C [Fd-3m, No. 227], vanadium substitutional, spin-polarized, total moment 0 μB at charge state +1 and 1 μB at charge state 0
functional: HISS
remark: such values missed their lab check
relaxation energy in charge state +1, from the equilibrium geometry of charge state 0: 0.29 eV
Huang–Rhys factor on the q = +1 potential energy surface, starting from the q = 0 structure: 6.5
effective phonon energy ħΩ in charge state +1, along the +1/0 configuration coordinate: 44 meV
relaxation energy in charge state 0, from the equilibrium geometry of charge state +1: 0.83 eV
Huang–Rhys factor on the q = 0 potential energy surface, starting from the q = +1 structure: 24
effective phonon energy ħΩ in charge state 0, along the +1/0 configuration coordinate: 34 meV

zinc-blende InP [F-43m], P on In's site next to a vacancy of In, charge -1, Cs symmetry, local vibrational mode: the 10th highest of 10 found about its light atoms, in a phonon gap
functional: DFT (r2SCAN)
remark: further local modes may be missing
kinetic energy distribution (KED) fraction for the P atom in the defect: 0.24
kinetic-energy fraction of the mode carried by the higher-contributing of 2 P atoms 2.29 Å from the defect's P: 0.15
fractional contribution to the mode kinetic energy from the lesser contributor of 2 phosphorus atoms 2.29 Å from the defect's phosphorus: 0.11
fractional contribution to the mode kinetic energy from one P neighbor 2.28 Å from the defect's P: 0.11
fractional contribution to the mode kinetic energy from one P neighbor 2.19 Å from the defect's P: 0.10
vibration angle of the defect's P atom from a ⟨100⟩ direction: 9 °

substitutional S on Cu sites at the (112)[1-10] symmetric tilt grain boundary of θ-phase CuAl2, on the most open Cu site of the GB, 1 solute/0.83 nm²
functional: DFT (r2SCAN)
remark: not checked against measurements; the solute relaxes over 1 Å off that site
segregation energy from its most stable form, off the lattice sites beside an empty Cu site, in bulk CuAl2 (negative if bound): -0.68 eV

C-type (bixbyite) In2O3(111) without adsorbates, surface O atom (bonded to 3 In, and to Ti of the adsorbate; 0.5 Å below the adsorbate-free surface's top heavy atom; O-In 2.19 to 2.23 Å, O-adsorbate Ti 2.12 Å) beside reacted TiCl4 (split into Cl3Ti (on In and O) and Cl (on In)), surface coverage 0.56 nm⁻²
functional: r2SCAN on r2SCAN+rVV10 geometries
remark: other products may be lower
Q_Bader of O (ground state): -1.27 e
Bader charge of O with the core hole (hole charge included): -0.82 e

wurtzite AlN [P63mc], Na on Al's site, charge +1, spin 3/2, about C3v symmetry, nucleus: Al with 4 N at 1.87 to 1.88 Å, 1.88 Å from the atom with the most spin, mean of 6 alike
functional: PBEsol on HSE06 geometries
remark: the isotropic part lacks core polarization
²⁷Al isotropic hyperfine coupling constant: -7.30 MHz
²⁷Al anisotropic hyperfine constant b (A∥ = a + 2b): 0.26 MHz

the reaction Ru(C2H5)Cp(CO)2* → Ru(C2H5)(CO)2* + (Cp)* on Ru(0001) precovered with 5.0 O per nm², 1.59 nm² cell
functional: RPBE//rev-vdW-DF2
remark: the barrier may be too high, as the path starts above the reactants' lowest state; DFT didn't follow the whole path
E_a,app (from the gas-phase reactant): 1.47 eV

In interstitial in a-LaAlO3, energetically preferred site of each cell, arithmetic mean over cells
functional: DD-PBE0 on r2SCAN geometries
remark: not checked against measurements; a learned potential made the glass; charge or spin leaves the guest in some cells
(0/+1) defect level above the top of the valence band: 4.77 eV

4H-SiC, P_Si-Al_Si complex, charge-state-specific ground-state geometry
functional: DFT (r2SCAN)
remark: not checked against measurements
relaxation volume in charge state 0: 0.9 Å³
strain derivative of the formation energy in charge state 0 under tensile biaxial strain in the (001) plane: -32 meV/%
strain sensitivity of the defect formation energy under [100] uniaxial tensile stress, signed minimum over orientations (q = 0): -20 meV/%
maximum ∂E_form/∂ε over orientations, uniaxial tension along [100] with lateral relaxation, charge state 0: -9 meV/%

oxidative reaction between the ClO⁻ ion and the Ge–H bond of GeH2(SiH3)–H (model cluster for SiGe) in aqueous medium, extra explicit H2O: 3, etchant: 1 mol/L, mechanism: one-step oxidation
functional: ωB97M-V/SMD//B3LYP-D4
remark: this method missed its lab check
electronic energy of the pre-reaction complex with respect to the separated reactants: -19.4 kJ/mol
electronic energy of the transition state relative to the separated reactants (Ge-O forms, H-O forms, Ge-H breaks and O-Cl breaks): 79.3 kJ/mol
ΔE_elec of the product complex vs. separated reactants: -383.4 kJ/mol

C in place of Si close to the boundary between the SiO2 film and the 4H-SiC(1-100) substrate, d = 1.3 Å from interface 1 into a-SiO2, local coordination 4 × O
functional: DFT (r2SCAN)
remark: one site in one model; shallow levels aren't counted
stable charge state across the 4H-SiC band gap: 0.00 e

Si–Si bond cleavage in the silicon cluster model SiHF2-SiH3 by HF2⁻ in the presence of NH4⁺ in aqueous solution, microsolvated by 3 additional H2O, c(preassociated etchant) = 1 mol/L, associative path
functional: r2SCAN-D4/SMD//B3LYP-D4
remark: this method missed its lab check; in ωB97M-V/SMD it lies below a neighboring minimum, so is no barrier from that side
Gibbs energy ΔG of the 2-fold H-transfer transition state TS4 referenced to the separate reactants at 25 °C: 13.1 kJ/mol

reaction Si2H6* → SiH3SiH2* + H* on Ni-terminated δ-Ni2Si(100) (axes b < a < c) precovered with 5.7 Cl per nm², lateral cell area: 1.05 nm²
functional: harmonic transition-state theory on optB88-vdW//rev-vdW-DF2
remark: the same calculation in rev-vdW-DF2 missed its lab check on clean surfaces' barriers; the layer rearranges into a higher form than its reference, and a lower one may exist; it may split as it lands; the barrier may be too high, as the path starts above the reactants' lowest state; the saddle has no imaginary mode on a rigid slab
log10 of the forward rate constant in s⁻¹ at 200 °C: 5.3
log10 of the forward rate constant in s⁻¹ at 300 °C: 6.4
log10 of the forward rate constant in s⁻¹ at 400 °C: 7.2